Calculated properties

| Crystal | Space group | System | Method | Remark | Formation energy [eV] |
|---|---|---|---|---|---|
| Hg3Zn4S7 | I-4m2 | neutral Hg-on-Zn antisite (HgZn) (site 2 of 2), pure-element reservoirs, 28-atom supercell | HSE06 | doubtful: it includes the strain energy of another functional's geometry | 1.55 |
| SnPt2S2Se4 | Cm | neutral Se monovacancy (VSe) (site 2 of 4), pure-element reservoirs, 36-atom supercell | MACE-MPA-0+D3(BJ) (machine-learned potential) | - | 1.82 |
| TiIrGe | P-62c | neutral Ir vacancy (10-fold site), 36-atom cell, from the pure elements | PET-MAD-S 1.6 (machine-learned potential) | - | 2.72 |
| TiGeTe4 | - | neutral Te-on-Ti antisite in a sheet, 36-atom cell, from the pure elements | r2SCAN+D3(BJ) | doubtful: it includes the strain energy of another functional's geometry | 3.63 |
| WMo3 | P4/mmm | neutral W-on-Mo antisite (WMo) (next to 8 Mo), 32-atom supercell, Mo-rich conditions | SevenNet-l3i5 (machine-learned potential) | - | 0.10 |
| Ga3Al5N7As | Cm | neutral N monovacancy (VN) (site 1 of 7), pure-element reservoirs, 32-atom supercell | BLYP | doubtful: it includes the strain energy of another functional's geometry | 5.02 |
| Ge4Si11C | Cm | neutral Si monovacancy (VSi) (site 4 of 11), pure-element reservoirs, 32-atom supercell | LDA | doubtful: it includes the strain energy of another functional's geometry | 2.62 |
| Ba2GeNAs | P21/m | neutral As vacancy, 40-atom cell, from the pure elements | r²SCAN | - | 2.35 |
| Hf3WO8 | P2 | neutral Hf monovacancy (VHf) (site 1 of 3), pure-element reservoirs, 24-atom supercell | r2SCAN+D3(BJ)-ATM | doubtful: it includes the strain energy of another functional's geometry | 3.59 |
| CaIn2SnO6 | R3 | neutral interstitial H atom (H_i), pure-element reservoirs, 30-atom supercell | HSE06 | doubtful: it includes the strain energy of another functional's geometry | 1.25 |
| Al5P2Sb3 | R3m | neutral P monovacancy (VP) (site 2 of 2), pure-element reservoirs, 70-atom supercell | LDA | doubtful: it includes the strain energy of another functional's geometry | 3.37 |
| YInAl2N4 | I-4 | neutral Y vacancy, 40-atom cell, from the pure elements | r²SCAN | - | 8.66 |
| Fe3GaSn2 | P6/mmm | neutral Ga monovacancy (VGa), pure-element reservoirs, 36-atom supercell | PBEsol | doubtful | 3.50 |
| TiSn2PtS8 | P2/m | neutral S monovacancy (VS) (next to 1 Pt and 2 Sn), pure-element reservoirs, 24-atom supercell | r2SCAN+D3(BJ) | - | 1.88 |
| In2AlAsSb2 | Pm | neutral Sb-on-In antisite (SbIn) (site 4 of 4), pure-element reservoirs, 24-atom supercell | r2SCAN+SOC | doubtful: it includes the strain energy of another functional's geometry | 1.72 |
| Ti3Al3Si2C4 | P-3m1 | neutral Al-on-Ti antisite (6-fold site), 48-atom cell, from the pure elements | revTPSS | doubtful: it includes the strain energy of another functional's geometry | 2.30 |